Calculated properties

ordered Ba0.5Sr0.5HfO3 (Imm2), at 20 GPa by r²SCAN (remark: without LO-TO splitting) => highest optical phonon frequency at Γ 917 cm-1
ordered Zn0.75Hg0.25S0.25Se0.5Te0.25 (Pm) by PET-OMAD-S (machine-learned potential) (remark: without LO-TO splitting) => highest optical phonon frequency at Γ 267 cm-1
ordered Cd0.5Zn0.5S0.5Se0.5 (P3m1), constrained to the HgZnSSe lattice by MACE-MPA-0 (machine-learned potential) (remark: without LO-TO splitting) => highest optical phonon frequency at Γ 252 cm-1
ZnPbPAs (I212121) by PET-OMAD-S (machine-learned potential) (remark: without LO-TO splitting) => highest optical phonon frequency at Γ 320 cm-1
strontium aluminum hafnium oxide SrAl2HfO6 (R32) by MACE-MPA-0 (machine-learned potential) (remark: without LO-TO splitting) => highest optical phonon frequency at Γ 776 cm-1
FeCoMn2 intermetallic (Fm-3m) by MACE-MPA-0 (machine-learned potential) (remark: without LO-TO splitting) => highest optical phonon frequency at Γ 233 cm-1
ordered Cd0.8Zn0.2O (R-3m) by SevenNet-0 (machine-learned potential) (remark: without LO-TO splitting) => highest optical phonon frequency at Γ 426 cm-1
ScNi2 (Fd-3m) by PET-MAD-S 1.6 (machine-learned potential) (remark: without LO-TO splitting) => highest optical phonon frequency at Γ 331 cm-1